Computed values

optPBE-vdW run on Sr3Ag11 [C2/m] finished: N(E) within ~0.4 eV of E_F = 0.334 states/eV per atom
DFT (r2SCAN) run on CsCl-type YbZn (remark: doubtful) finished: N(E) within ~0.4 eV of E_F = 4.059 states/eV per atom
hybrid DFT (HSE06) run on W [Im-3m], Sn substituting for W, 1 in 54 (remark: doubtful) finished: N(E) within ~0.4 eV of E_F = 0.356 states/eV per atom
hybrid DFT (HSE06) run on PdAu5InSb [Amm2] finished: N(E) within ~0.4 eV of E_F = 0.283 states/eV per atom, Pd6InSb–Au6InSb mixing energy (P-6m2 endmembers as reference) = -20.71 meV atom⁻¹
hybrid DFT (HSE06) run on Sc2Hf3Zr3N8 [Fmmm] finished: N(E) within ~0.4 eV of E_F = 0.238 states/eV per atom
DFT (r2SCAN) run on LaZrNi8B2 [P6/mmm], neutral Zr-on-Ni antisite (6-fold site), 36-atom cell finished: N(E) within ~0.4 eV of E_F = 0.542 states/eV per atom
SOGGA run on PdAu2Cu4Sn5 [P3m1], lithium on the copper site (Li_Cu) (site 1 of 4), 1 in 12 finished: N(E) within ~0.4 eV of E_F = 0.404 states/eV per atom
DFT (r2SCAN) run on In4BiSb3O8 [R-3m] (remark: doubtful) finished: N(E) within ~0.4 eV of E_F = 0.155 states/eV per atom